With r²SCAN+rVV10, we obtain for a neutral sulfur-site vacancy (V_{S}) (site 2 of 2) in Mo₄S₂Se₃Te₃ (P3m1) (36-site supercell, all Δμ = 0 relative to the elemental phases) a formation energy E_f of 3.7 eV. Calculations on a neutral nickel-site vacancy (V_{Ni}) (site 1 of 2) in CoNi₃Si₈ (Cmmm) (24-site supercell, all Δμ = 0 relative to the elemental phases) with PBE yield a formation energy E_f of 2.6 eV. Calculations on a neutral oxygen interstitial (Oᵢ) in CaCl2-type SiO₂ (biaxially strained by +0.8% in the (100) plane, supercell of 24 atoms, oxygen-rich) with PBEsol yield a formation energy E_f of 5.1 eV. Calculations on a neutral N vacancy (site 5 of 8) in Sn3Ge3N8 (Pm) (28-atom cell, from the pure elements) with LDA (remark: doubtful: it includes the strain energy of another functional's geometry) yield a formation energy E_f of 2.6 eV. Calculations on a neutral oxygen-site vacancy (V_{O}) (next to 3 Ga and 1 Sc) in Sc₂InGaO₆ (P3̄m1) (30-site supercell, all Δμ = 0 relative to the elemental phases) with MACE-MPA-0 (machine-learned potential) yield a formation energy E_f of 3.9 eV. With PET-OMAD-S (machine-learned potential), we obtain for a neutral As-on-In antisite (site 2 of 2) in In2Ga2AsSb3 (R3m) (32-atom cell, from the pure elements) a formation energy E_f of 0.9 eV. With revPBE, we obtain for a neutral Si vacancy in Si4GeC3 (P-43m) (32-atom cell, from the pure elements) (remark: doubtful: it includes the strain energy of another functional's geometry) a formation energy E_f of 0.8 eV. With PET-OMAD-S (machine-learned potential), we obtain for a neutral hydrogen interstitial defect (Hᵢ) in 4H-Ge (P6₃/mmc) (72-site supercell, all Δμ = 0 relative to the elemental phases) a formation energy E_f of 1.0 eV. With PBEsol, we obtain for neutral zinc on the tin site (Zn_{Sn}) in ZnSnO₃ (R32) (40-site supercell, all Δμ = 0 relative to the elemental phases) a formation energy E_f of 4.0 eV. With PBE, we obtain for a neutral barium-site vacancy (V_{Ba}) (site 2 of 3) in Ba₂TaSnO₆ (P4/mmm) (40-site supercell, all Δμ = 0 relative to the elemental phases) (remark: doubtful: it includes the strain energy of another functional's geometry) a formation energy E_f of 1.5 eV. With LDA, we obtain for a neutral N vacancy in wurtzite AlN (P63mc) (36-atom cell, Al-rich) (remark: doubtful: it includes the strain energy of another functional's geometry) a formation energy E_f of 3.3 eV. With SevenNet-0 (machine-learned potential), we obtain for neutral scandium on the indium site (Sc_{In}) in ordered Sc₀.₅In₀.₅N (R3̄m) (32-site supercell, all Δμ = 0 relative to the elemental phases) a formation energy E_f of -4.4 eV. With PBEsol, we obtain for neutral titanium on the molybdenum site (Ti_{Mo}) in Ti₂MoNi (Fm3̄m) (32-site supercell, all Δμ = 0 relative to the elemental phases) a formation energy E_f of 0.9 eV. Calculations on a neutral selenium interstitial (Seᵢ) in WMoSSe₃ (Cm) (24-site supercell, all Δμ = 0 relative to the elemental phases) with PBE+D3(BJ) yield a formation energy E_f of 3.2 eV. With r²SCAN+D4, we obtain for a neutral Ga-on-Al antisite (site 2 of 3) in Mg2GaAl3O8 (P1) (28-atom cell, from the pure elements) (remark: doubtful: it includes the strain energy of another functional's geometry) a formation energy E_f of 3.4 eV. Calculations on a neutral carbon interstitial defect (Cᵢ) in NiAl (R3̄m) (supercell of 32 atoms, under nickel-rich conditions) with r²SCAN yield a formation energy E_f of 1.6 eV.